crystal	space group	functional	mean AM spin splitting at the HSE06 level [eV]
F<sub>4</sub>NaTi	#14	a study of an altermagnet's splitting in HSE06 (with r2SCAN+rVV10's k-mesh correction)	0.004